Within r²SCAN+rVV10, K2CaPbO4 (P2/c, no. 13) is found to have a B0 of 82 GPa.
Within DFT-r2SCAN, Li4Zr3S8 (R-3m, no. 166) is found to have a B0 of 50 GPa.
Within DFT-r2SCAN, CaReB4 (Pbam, no. 55) is found to have a B0 of 210 GPa.
Within r²SCAN+rVV10, zincblende Ge0.5Si0.5 is found to have a B0 of 86 GPa.
Within DFT-PBEsol, Ti5In2O2 (Imma, no. 74) is found to have a B0 of 126 GPa.
Na3AgIn2 (Fd-3m, no. 227) was studied in DFT-r2SCAN, where its B0 equals 25 GPa.
Within r²SCAN+D4, ordered GeTe0.875S0.125 (P-1, no. 2) is found to have a B0 of 23 GPa.
Within r²SCAN+rVV10, Sc4AsS2 (Cmcm, no. 63) is found to have a B0 of 100 GPa.